{"formula": "C10H10Br4N2Zn", "sg": "#14", "case": "in the unit cell of C10H10Cl4N2Zn", "xc": "rVV10", "mean electron effective mass [m_e]": 3.06}